First-principles data

triclinic AgSiTe2 [P-1] by r2SCAN+rVV10 -> volume 28.6 Å3/atom
rhombohedral BiNi2ScO6 [R3], double counting: following, bands: r2scan, kelvin: 600 by r2SCAN+DMFT at 600 K, paramagnetic -> max. long-lived local moment mz (DMFT, PM phase) 1.86 Bohr magnetons, largest DMFT instantaneous on-site magnetic moment (z component) 1.90 Bohr magnetons
InGeSb [I4/mmm] by r2SCAN+rVV10 -> net magnetization 0.00 μB per atom
tetragonal Mn2Ru2Al [I4/mmm], (001) facet by r2SCAN meta-GGA -> surface formation energy 1.37 J m⁻²
orthorhombic Sr2Co2ScN3 [Cmc21] by r2SCAN meta-GGA -> volume 16.5 Å3/atom
MoCrAl2Ge2 [C2], double counting: fixed, bands: pbesol, kelvin: 300 by PBEsol+DMFT at 300 K with a fixed double counting -> share of the density of states projected onto magnetic ions at the poorer gap edge in dynamical mean-field theory (0 if there is no gap or a wide band sets it) 0.00 %
tetragonal ordered MgTe0.5Se0.5 [I-42d] by r2SCAN+rVV10 -> bulk elastic modulus 44 GPa
monoclinic ScWGe2 [P21/m] by r2SCAN meta-GGA -> volume 16.9 Å3/atom